Computed values

With PBE, we obtain for hexagonal ScReC2 (scandium rhenium carbide) (P6_3/mmc) a volume per atom of 11 Å³ per atom.